Simulation summary

According to r²SCAN+rVV10, the reaction [C5H13O2Si]* + Ru(PhEt)(Et-chd) → [C5H13O2Si]Ru(PhEt)* + Et-chd (Ru(PhEt)(Et-chd) = (1-ethyl-1,4-cyclohexadiene)(ethylbenzene)ruthenium) at a full inhibitor layer of trimethoxy(propyl)silane (bound by Si(nPr)(OMe)3 + H* → SiC5H13O2* + CH4O; 2.8 per nm²) on amorphous SiO₂ film surface with an areal OH density of 4.1/nm² (supercell area of 1.45 nm²) (remark: not checked against measurements; crowded by its periodic images; from a constrained structure, not a true saddle; one patch of a glass that a learned potential made; the constraint may raise the top; the slab has a lower form; the true top may be higher) has a transition-state energy relative to the adsorbed state of 2.90 eV.
At the r²SCAN+rVV10 level, the reaction C3H9OSi* + H* → C3H10OSi at a full inhibitor layer of (dimethylamino)trimethylsilane (bound by SiMe3(NMe2) + H* → SiC3H9* + C2H7N; 2.5 per nm²) on amorphous Si₂N₂O functionalized with NH₂ at 1.7/nm², OH at 3.4/nm² and NH at 3.4/nm² (supercell area of 1.18 nm²) (remark: this method missed its lab check on layers' densities and losses; from a constrained structure, not a true saddle; its edge-sharing tetrahedra may be unusually reactive; one patch of a glass that a learned potential made; the slab has a lower form) shows a barrier height of 3.70 eV.
According to r²SCAN+rVV10, the reaction Al-N + NH3 → Al-NH2 + H-N of one molecule with one Al-N bond in amorphous AlN (at one 1.9 Å bond picked as typical, with the attacked Al bonded to 4 N, and the leaving N to 4 Al at angles of 112°, 116° and 121° to the bond) (remark: barely checked against measurements; a learned potential made the glass; other bonds change too; probably about 0.2 eV too low, to judge by coupled cluster on molecules; the search is unsure in glasses with a metal; next to no barrier is left with zero-point energy; the attacked bond doesn't fully break) has an ETS − E(lowest state of the molecule beside the bond) of 0.10 eV.
At the HSE06-D3(BJ)//r²SCAN+rVV10 with a ωB97M-V cluster correction level, the reaction Si3H8(g) → Si2H5* + SiH3* (dissociative adsorption) at the two atoms of one dimer (bare Si and bare Si) on Si(001)-(2×1) with all other surface sites capped by H (surface supercell of 2.36 nm²) (remark: r2SCAN+rVV10 missed its lab check on barriers; a lower path may exist) shows a forward reaction barrier from the adsorbed state of 0.81 eV, an apparent activation energy (TS relative to the separated reactants) of 0.04 eV, an activation energy of the reverse reaction of 2.99 eV and a max(Ej − Ei) over all states i and later states j of the reaction path of 0.81 eV.
At the rev-vdW-DF2//r²SCAN+rVV10 level, the reaction MoCl5 → MoCl4* + Cl* (dissociative adsorption) on adsorbate-free Cu(110) (surface supercell of 1.08 nm²) (remark: r2SCAN+rVV10 missed its lab check on barriers) shows a forward reaction barrier from the adsorbed state of 0.21 eV, an apparent activation energy (TS relative to the separated reactants) of -3.62 eV and an activation energy of the reverse reaction of 0.60 eV.
According to HSE06-D3(BJ)//r²SCAN+rVV10, the ligand transfer F* + Al(CH3)3 → CH3* + AlF(CH3)2, which hands CH3 to a top Al atom (originally bonded to 6 F) on α-AlF₃(011̄2) at the hexacoordinated surface site (cell area 1.92 nm²) (remark: r2SCAN+rVV10 missed its lab check on barriers; a higher saddle may lie on the way; a lower path may exist; much of the barrier may be the way back from a partly reacted state; the saddle may be that of another motion) has an intrinsic barrier from the adsorbed state of 1.71 eV, an energy of the transition state relative to the isolated reactants of -0.11 eV, a reverse activation barrier relative to the adsorbed products of 1.84 eV and an overall activation barrier including product desorption (maximum energy increase from any state to a subsequent one) of 1.91 eV.
At the HSE06-D3(BJ)//r²SCAN+rVV10 level, the reaction Mo(CO)5* + H2 → Mo(CO)4(H2)* + CO on hydroxylated monoclinic ZrO2(-111), with 4.5 bridging OH per nm², carrying the product of Mo(CO)6 → Mo(CO)5* + CO (supercell area of 1.33 nm²) (remark: not checked against measurements; the ligand could probably leave far faster unaided) shows a transition-state energy relative to the adsorbed state of 1.14 eV and an apparent barrier (transition state vs. separated reactants) of 0.92 eV.
At the RPBE//r²SCAN+rVV10 level, the reaction O-H* + O-Hf(OH)3* → (O)2Hf(OH)2* + H2O (condensation; following O-H* + HfCl4 → O-HfCl3* + HCl and then O-HfCl3* + H2O → O-HfCl2(OH)* + HCl and then O-HfCl2(OH)* + H2O → O-HfCl(OH)2* + HCl and then O-HfCl(OH)2* + H2O → O-Hf(OH)3* + HCl; the grafted Hf is bonded to two O and one OH of the surface) on monoclinic HfO₂(1̄11) with hydroxyl coverages of 2.3 OH/nm² (terminal) and 2.3 OH/nm² (bridging) (surface supercell of 1.31 nm²) (remark: not checked against measurements) shows a forward activation energy of 0.80 eV, an Ea,rev (from adsorbed products) of 0.32 eV and an effective energy barrier including the desorption step (largest climb from any state to any later state) of 0.94 eV.